First-principles data

slab of Pca2_1 Hf0.5Zr0.5O2(111) in contact on both sides with the (111) surface of short-circuited platinum electrodes, 6 cation planes thick, ordered alloy, fcc Pt strained to fit the film, abrupt single-domain model, polarization counted from cubic fluorite, with 1/2 H added for each outermost cation at its top interface, polarized toward the top interface, at the interface that the polarization points toward by r2SCAN+rVV10 (remark: not checked against measurements; an electrode reconstructed) → area-normalised count of contacts from film hafnium to electrode platinum 15.5 per nm², length of the shortest contact between hafnium in the film and platinum in the electrode 2.93 Å, mean contact distance d(Hf_film–Pt_electrode) 3.33 Å, area-normalised count of contacts from film zirconium to electrode platinum 11.0 per nm², length of the shortest contact between zirconium in the film and platinum in the electrode 3.06 Å, mean contact distance d(Zr_film–Pt_electrode) 3.25 Å